Within r²SCAN+D3(BJ), Tl2CaO2 (R-3m, No. 166) is found to have a directionally averaged hole effective mass (harmonic mean) of 0.718 m0. Within DFT (PBEsol), AuCsBr6 (R-3, No. 148) (remark: doubtful) is found to have a directionally averaged hole effective mass (harmonic mean) of 1.725 m0. Within DFT (r2SCAN), BiSrRb (P4/nmm, No. 129) (remark: doubtful) is found to have a directionally averaged hole effective mass (harmonic mean) of 1.006 m0. Within HLE16, VCa2O3 (Immm, No. 71) (remark: doubtful) is found to have a directionally averaged hole effective mass (harmonic mean) of 9.073 m0. Within DFT-LDA, GaNaSe2 (I-42d, No. 122) is found to have a directionally averaged hole effective mass (harmonic mean) of 0.424 m0. Mg3Sr5Ge4 (P-43m, No. 215) was studied in DFT (PBEsol) (remark: doubtful), where its directionally averaged hole effective mass (harmonic mean) equals 1.377 m0. CdVI4 (C2/m, No. 12) was studied in r²SCAN+D3(BJ), where its directionally averaged hole effective mass (harmonic mean) equals 2.316 m0 and its largest atomic spin magnetic moment equals 2.786 μB. CaPtBr6 (R-3) was studied in DFT (PBEsol), where its directionally averaged hole effective mass (harmonic mean) equals 1.618 m0, its Voigt–Reuss–Hill shear modulus equals 11.90 GPa, its Young's modulus E in the Hill approximation equals 31.15 GPa, its single-crystal elastic constant C11 equals 40.44 GPa and its single-crystal elastic constant C12 equals 15.25 GPa. Within HLE17, B5P2AsBi2 (C2, No. 5) is found to have a directionally averaged hole effective mass (harmonic mean) of 0.321 m0. Within DFT (r2SCAN), CdRb2GeSe4 (I-42m, No. 121) is found to have a directionally averaged hole effective mass (harmonic mean) of 0.719 m0. Within DFT (r2SCAN), HfSi2C3 (Pmm2, No. 25) is found to have a directionally averaged hole effective mass (harmonic mean) of 1.137 m0. Within DFT-LDA, AlNbO4 (aluminum niobate) (Cmmm, No. 65) is found to have a directionally averaged hole effective mass (harmonic mean) of 1.636 m0.